Simulation summary

rev-vdW-DF2 run on Li (Im-3m), +2.4% uniaxial strain along [001], other dimensions held finished: density of states within about 0.2 eV of the Fermi energy = 0.487 states/eV per atom, mean Fermi velocity ⟨v_F⟩ = 8.311 10⁵ m/s, energy relative to the unstrained structure = 0.020 meV/atom, uniaxial normal stress (compression negative) = 0.288 GPa
DFT (LDA) run on CuAu₂Mg₃ (Cmmm, #65), in the Mg₃Ir₂Cu lattice finished: density of states within about 0.2 eV of the Fermi energy = 0.261 states/eV per atom
PBEsol+D3(BJ) run on Cu₂Ba₃O₅ (Immm, #71) finished: density of states within about 0.2 eV of the Fermi energy = 0.222 states/eV per atom
hybrid DFT (HSE06) run on Ge3S2Se2Te2 (P3m1) finished: density of states within about 0.2 eV of the Fermi energy = 0.445 states/eV per atom